We ran PBEsol on Hf₄CN₃ (space group Cmmm) ([010] axis strained uniaxially by +1.5%) and found that its maximum first-shell N–neighbour separation r_max is 2.322 angstrom and its ⟨ε⊥⟩ is -0.238 %.